Computed values

NaCl-type thulium antimonide (001), d_slab = 12.2 Å; PBEsol+U+SOC (remark: doubtful: the run may have ended in a false, metastable or unconverged electronic or spin state); net spin moment: 0.9 μB per atom
UO₂Br, two-dimensional (2D) nanosheet; TASK; net spin moment: 0.2 μB per atom
Cs₂CrF₆, slab cut parallel to the (110) plane, thickness ≈ 13 Å; r2SCAN; net spin moment: 0.2 μB per atom
Co₂NiCu (112̄0) (R3m, #160), d_slab = 7.4 Å; PBEsol; net spin moment: 1.0 μB per atom